Simulation summary

1. gaseous W(CO)5(NMe3): ωB97M-V//PBE0-D3(BJ) ground-state spin multiplicity 1
2. gaseous RuCpH⁺, cation of: (cyclopentadienyl)hydridoruthenium: ωB97M-V//ωB97X-D3(BJ) ground-state spin multiplicity 2
3. gaseous WBr3⁺, cation of: tungsten tribromide: ωB97M-V//ωB97X-D3(BJ) (remark: a ground state's spin is unsure) ground-state spin multiplicity 3
4. gaseous Sc(OH)⁻, anion of: hydroxoscandium: ωB97M-V//ωB97X-D3(BJ) ground-state spin multiplicity 2
5. gaseous ZrCl(NMe2)⁻, anion of: chloro(dimethylamido)zirconium: ωB97M-V//ωB97X-D3(BJ) ground-state spin multiplicity 2
6. gaseous BH(NEtMe)⁻, anion of: (ethylmethylamido)hydridoboron: ωB97M-V//ωB97X-D3(BJ) (remark: the ion is at best metastable) ground-state spin multiplicity 1
7. gaseous Ir(O)H2⁻, anion of: dihydridooxoiridium: ωB97M-V//ωB97X-D3(BJ) ground-state spin multiplicity 1
8. gaseous Rh(hfac)(C2H4), name: (ethylene)(hexafluoroacetylacetonato)rhodium: ωB97M-V//ωB97X-D3(BJ) ground-state spin multiplicity 1
9. gaseous SiMe(OSiH3), name: methyl(siloxo)silicon: ωB97M-V//ωB97X-D3(BJ) ground-state spin multiplicity 1
10. gaseous FeCp⁻, anion of: (cyclopentadienyl)iron: ωB97M-V//ωB97X-D3(BJ) ground-state spin multiplicity 5
11. gaseous InMeI⁻, anion of: iodo(methyl)indium: ωB97M-V//ωB97X-D3(BJ) ground-state spin multiplicity 1
12. gaseous Ta(NtBu)(NH2)⁻, anion of: amido(tert-butylimido)tantalum: ωB97M-V//ωB97X-D3(BJ) ground-state spin multiplicity 2
13. gaseous Rh(N2)⁺, cation of: (dinitrogen)rhodium: ωB97M-V//ωB97X-D3(BJ) ground-state spin multiplicity 3
14. gaseous AlMe(NEt2)⁺, cation of: (diethylamido)(methyl)aluminium: ωB97M-V//ωB97X-D3(BJ) ground-state spin multiplicity 1
15. gaseous V(NMe2)2⁻, anion of: bis(dimethylamido)vanadium: ωB97M-V//ωB97X-D3(BJ) (remark: a ground state's spin is unsure) ground-state spin multiplicity 5
16. gaseous Cu(allyl)2⁺, cation of: bis(allyl)copper: ωB97M-V//ωB97X-D3(BJ) ground-state spin multiplicity 1
17. gaseous TaF2⁺, cation of: tantalum difluoride: ωB97M-V//ωB97X-D3(BJ) ground-state spin multiplicity 3
18. gaseous OsOCl3⁻, anion of: trichlorooxoosmium: ωB97M-V//ωB97X-D3(BJ) ground-state spin multiplicity 1
19. gaseous TaO(OMe), name: methoxooxotantalum: ωB97M-V//ωB97X-D3(BJ) (remark: spin-contaminated) ground-state spin multiplicity 1
20. gaseous MoBr2(CO)3⁻, anion of: dibromotricarbonylmolybdenum: ωB97M-V//ωB97X-D3(BJ) ground-state spin multiplicity 2
21. gaseous Ga(OiPr): ωB97M-V//PBE0-D3(BJ) ground-state spin multiplicity 1
22. gaseous Rh(iPr-amd)(CO)2⁺, cation of: dicarbonyl(N,N'-diisopropylacetamidinato)rhodium: ωB97M-V//ωB97X-D3(BJ) ground-state spin multiplicity 2
23. gaseous WF4(NH2)⁻, anion of: amidotetrafluorotungsten: ωB97M-V//ωB97X-D3(BJ) ground-state spin multiplicity 3
24. gaseous P(NMe2): ωB97M-V//PBE0-D3(BJ) ground-state spin multiplicity 1
25. gaseous Nb(NtBu)F⁻, anion of: (tert-butylimido)fluoroniobium: ωB97M-V//ωB97X-D3(BJ) (remark: a ground state's spin is unsure) ground-state spin multiplicity 4
26. gaseous MoFCl⁻, anion of: chlorofluoromolybdenum: ωB97M-V//ωB97X-D3(BJ) ground-state spin multiplicity 6
27. gaseous RhF2Cl⁺, cation of: chlorodifluororhodium: ωB97M-V//ωB97X-D3(BJ) ground-state spin multiplicity 4
28. gaseous Cu(acac)⁺, cation of: (acetylacetonato)copper: ωB97M-V//ωB97X-D3(BJ) ground-state spin multiplicity 2
29. gaseous W(CO)5(NH3)⁻, anion of: amminepentacarbonyltungsten: ωB97M-V//ωB97X-D3(BJ) ground-state spin multiplicity 2
30. gaseous IrO3: ωB97M-V//PBE0-D3(BJ) (remark: spin-contaminated) ground-state spin multiplicity 2
31. gaseous Ir(OMe)2⁺, cation of: dimethoxoiridium: ωB97M-V//ωB97X-D3(BJ) ground-state spin multiplicity 1
32. gaseous Rh(NMe2)2⁺, cation of: bis(dimethylamido)rhodium: ωB97M-V//ωB97X-D3(BJ) (remark: a ground state's spin is unsure; spin-contaminated) ground-state spin multiplicity 1